{"compound": "Zr4IrPt", "space_group": "P4/mcc, no. 124", "method": "r²SCAN", "permittivity at 633 nm (ε1)": -5.3, "permittivity at 633 nm (ε2)": 22}
{"compound": "La3Mg3Ir2Pd", "space_group": "P-62m", "method": "r²SCAN", "permittivity at 633 nm (ε1)": -2.1, "permittivity at 633 nm (ε2)": 17}
{"compound": "PdAu6Al2", "space_group": "C2/m", "method": "r²SCAN", "permittivity at 633 nm (ε1)": -11, "permittivity at 633 nm (ε2)": 11}
{"compound": "Ho5S7", "space_group": "C2/m, no. 12", "method": "r²SCAN", "permittivity at 633 nm (ε1)": 4.2, "permittivity at 633 nm (ε2)": 1.4}
{"compound": "ScMg2Zr2", "space_group": "I4/mmm, no. 139", "method": "r²SCAN", "permittivity at 633 nm (ε1)": -4.5, "permittivity at 633 nm (ε2)": 25}
{"compound": "La6PtAg5", "space_group": "Cmmm, no. 65", "method": "r²SCAN", "permittivity at 633 nm (ε1)": -1.7, "permittivity at 633 nm (ε2)": 13}
{"compound": "InHf5S8", "space_group": "C2/m", "method": "r²SCAN", "permittivity at 633 nm (ε1)": 1.7, "permittivity at 633 nm (ε2)": 4.1}
{"compound": "Dy4Co3Ga16", "space_group": "P4/mmm, no. 123", "method": "r²SCAN", "permittivity at 633 nm (ε1)": 5.6, "permittivity at 633 nm (ε2)": 31}
{"compound": "ScPdP", "space_group": "Pnma, no. 62", "method": "r²SCAN", "permittivity at 633 nm (ε1)": 15, "permittivity at 633 nm (ε2)": 22}
{"compound": "Cu2ScTe3", "space_group": "C2/m, no. 12", "method": "r2SCAN+rVV10", "permittivity at 633 nm (ε1)": 7.8, "permittivity at 633 nm (ε2)": 7.0}
{"compound": "VRuRh6", "space_group": "P4/mmm, no. 123", "method": "r²SCAN", "permittivity at 633 nm (ε1)": -26, "permittivity at 633 nm (ε2)": 51}
{"compound": "MgHf2Pt2", "space_group": "P4/mbm, no. 127", "method": "r²SCAN", "permittivity at 633 nm (ε1)": -0.76, "permittivity at 633 nm (ε2)": 14}